Computed values

We ran PET-OMat-S (machine-learned potential) on SrNbNiAs₂ (I4̄m2) and found that its lowest optical phonon at the zone centre (negative if imaginary) is 82.47 cm⁻¹.
We ran BEEF-vdW on Sc3Tl2InTe6 (C2/m) and found that its energy of mixing from ScInTe2 and ScTlTe2 in the R-3m structure is 0.534 meV/atom.
We ran r²SCAN on Mg₄IrRhGe₂ (P6̄m2) and found that its phonon-limited resistivity at 300 K is 12.1 μΩ cm.
We ran r²SCAN on ZrSiC₂ (P3m1) (under an applied pressure of 5 GPa) and found that its lattice constant a is 3.345 Å, its lattice constant c is 5.360 Å, its density is 4.581 g/cm³, its mean distance to the nearest neighbour is 1.938 Å, its shortest distance from Si to its first shell of neighbours is 1.838 Å and its longest distance from Si to its first shell of neighbours is 1.994 Å.
We ran SevenNet-l3i5 (machine-learned potential) on Ru₃Zn₂Si (Cmmm) and found that its lowest optical phonon at the zone centre (negative if imaginary) is -44.83 cm⁻¹.
When RuAl2 (Fddd) (-3% biaxial strain in the (001) plane) is calculated with rSCAN, the energy relative to the unstrained cell is 32.97 meV/atom and the mean in-plane stress, positive in tension is -13.66 GPa.
We ran BEEF-vdW on Sc₂P (P4/nmm) and found that its density of states within about 0.2 eV of the Fermi level is 0.770 states/eV per atom.
When Al₄PN₃ (P4̄3m) is calculated with LDA, the formation energy is -1.20 eV/atom.